When a Mo_Nb center in HfNbC2 [R-3m, rhombohedral] (on 1 of 7 sublattice sites) is calculated with r2SCAN meta-GGA, the density of states within about 0.4 eV of the Fermi level is 0.304 states/eV per atom.
When ordered In0.5Ga0.5P [Cm, monoclinic] is calculated with revPBE+D3(BJ), the volume is 22.5 Å³/atom.
When Zn2TeS [P-4m2] is calculated with PET-OMat-S (machine-learned potential), the energy of mixing from ZnTe and ZnS in the F-43m structure is 61.40 meV/atom.
We ran SevenNet-0 (machine-learned potential) on ordered Mg0.5Zn0.5O(001) [I41/amd, tetragonal] (4.3 Å thick) and found that its surface energy is 0.71 J/m2.
When a neutral V_Al center (6-fold site) in theta-Al2O3 [C2/m, monoclinic] (30-atom supercell) is calculated with DFT-LDA, the net spin moment of the cell is 2.999 μB and the largest spin moment on one atom is 0.402 μB.
When a neutral Sb vacancy in GaAlPSb [Cm] (under -1.5% of biaxial strain in the (10-10) plane (on the ordered crystal's own axes), 36-atom cell, from the pure elements) is calculated with DFT-LDA (remark: doubtful: it includes the strain energy of another functional's geometry), the defect formation energy is 2.24 eV.
We ran HSE06@PBE on a 2D sheet of brucite (H2MgO2) (2-layer) and found that its ionization energy is 5.86 eV.
When a Ga_Ge center in Ba2Ge [Pnma, orthorhombic] (on 1 of 8 sublattice sites) is calculated with DFT (PBEsol), the calculated gap between filled and empty levels is 0.000 eV.
We ran r2SCAN+D4 on AgP2(001) [P21/c, monoclinic] (10.9 Å thick) and found that its electron affinity is 5.06 eV.
We ran DFT (PBE) on Cu3Sn(100) [Pmmn, orthorhombic] (4.3 Å thick) and found that its density of states within about 0.2 eV of the Fermi level is 0.539 states/eV per atom.
When ordered InAl0.75Ga0.25O3 [R3, rhombohedral] is calculated with MACE-MPA-0 (machine-learned potential) (remark: doubtful: the cell and its end members may not have kept one structure), the energy of mixing from InAlO3 and InGaO3 in the R3c structure is 2.954 meV/atom.
We ran HSE06@PBE on InAlPAs [C2] and found that its calculated band gap is 1.98 eV.
When a neutral V_Ta center (site 1 of 3) in ZrTa2C3 [P2/m, monoclinic] (24-atom cell, chemical potentials of the pure elements) is calculated with DFT (PBEsol), the defect formation energy is 5.97 eV.
When Y4Bi2NbSbO14 [C2/m] is calculated with PW91, the volume is 14.3 Å³/atom.
When beta-Ag2Te(001) [P21/c, monoclinic] (15.5 Å thick) is calculated with RPBE (remark: doubtful: it includes the strain energy of another functional's geometry), the surface energy is 0.35 J/m2.
When a 2D sheet of BiVS2Se2 [Pm, monoclinic] (2-layer) is calculated with SCAN, the work function is 5.62 eV.
When ZrP2 [Pnma] is calculated with MACE-MPA-0 (machine-learned potential), the energy of formation is -0.94 eV/atom.
When a sheet of AlVSe2Te2 [Pm] (2 layers) is calculated with PBE+D3(BJ), the calculated band gap is 0.00 eV.
We ran DFT-LDA on a Fe_Ni center (site 2 of 2) in CoNi3Si8 [Pmmm, orthorhombic] (on 1 of 6 sublattice sites) and found that its lattice constant a is 3.748 Å, its lattice constant b is 5.319 Å, its lattice constant c is 7.534 Å, its mean distance from the doped site to its 8 nearest neighbours is 2.282 Å and its change in volume per atom is -0.601 %.
When CrFeTe2(11-20) [P-3m1, trigonal] (4.0 Å thick) is calculated with SevenNet-0 (machine-learned potential), the surface energy is 0.19 J/m2.
When L10 PdNi [P4/mmm] is calculated with EAM (force field), the volume is 13.1 Å³/atom.
When Ge2N2O(010) [Cmc21, orthorhombic] (11.7 Å thick) is calculated with DFT (PBE), the surface energy is 1.45 J/m2.
When Mo3Al [Immm] is calculated with SevenNet-l3i5 (machine-learned potential), the shear modulus (Hill average) is 51.34 GPa, the Young's modulus (Hill average) is 142.7 GPa, the Poisson's ratio (Hill average) is 0.389, the longitudinal speed of sound in a polycrystal is 5.814 km/s, the transverse speed of sound in a polycrystal is 2.476 km/s and the elastic Debye temperature is 333.4 K.
When SnSi2Ge3 [P3m1, trigonal] is calculated with DFT (PBEsol), the bulk modulus is 69 GPa.